{"formula": "trigonal SeSnTe", "sg": "P3m1", "xc": "LDA", "density of states within about 0.2 eV of the Fermi level [states/eV per atom]": 0.492, "mean Fermi velocity [10⁵ m/s]": 6.113}
{"formula": "orthorhombic GeHfO4", "sg": "Cmmm", "xc": "revPBE", "transverse speed of sound in a polycrystal [km/s]": 3.685, "elastic Debye temperature [K]": 539.0}
{"formula": "orthorhombic ordered As2S2Te0.5Se0.5", "sg": "Imm2", "case": "+1.5% uniaxial strain along [100]", "xc": "LDA", "remark": "doubtful: it relaxed to a cell whose proportions differ from the given one's by over 8%", "energy relative to the unstrained cell [meV/atom]": 1.561, "uniaxial stress, positive in tension [GPa]": 1.387}
{"formula": "orthorhombic CeGd3O4", "sg": "Amm2", "xc": "PBE", "theoretical band gap [eV]": 0.00}